Simulation summary

- K2InBiCl6 in R3, Ba substituting for K (site 2 of 2), 1 in 8: r²SCAN net spin magnetisation per cell 1 Bohr magnetons, largest local spin magnetic moment μ_spin 0.425 Bohr magnetons
- MgAl2O4 (magnesium aluminum oxide) in Cmcm, Ta_Mg, 1 in 10: PBEsol net spin magnetisation per cell 1 Bohr magnetons, largest local spin magnetic moment μ_spin 0.500 Bohr magnetons
- ilmenite magnesium metatitanate, Si_Mg, 1 in 8: MS1 net spin magnetisation per cell 2 Bohr magnetons, largest local spin magnetic moment μ_spin 0.354 Bohr magnetons
- ScGaAlN3 in Cmc21, Mg_Sc, 1 in 4: vdW-DF-cx (remark: doubtful: the moment doesn't fit the electron count, so bands are partly filled on this k-mesh) net spin magnetisation per cell 0.771 Bohr magnetons, largest local spin magnetic moment μ_spin 0.147 Bohr magnetons